{"compound": "stannite Cu2HgGeTe4", "space_group": "I-42m", "method": "r2SCAN+rVV10", "colour CIELAB (L*)": 65, "colour CIELAB (a*)": 2, "colour CIELAB (b*)": -3, "colour CIELAB (C*)": 4}